Q: What does r2SCAN give for Cs3AuGe4 (space group Pmmn) (-1.2% biaxial strain in the (001) plane)?
A: The me* is 0.69 m0.

Q: What does CAM-B3LYP give for C16H11ClO (space group P1)?
A: The calculated direct gap Eg,dir is 5.776 eV.

Q: What does r2SCAN give for SeSn2Te (space group Cm)?
A: The calculated direct gap Eg,dir is 0.886 eV.

Task: estimate the PBEsol result for Mn2Fe3In3 (space group Pmmm) (remark: doubtful: it relaxed to a cell whose proportions differ from the given one's by over 8%).
Answer: total magnetic moment per atom 1.5 μ_B/atom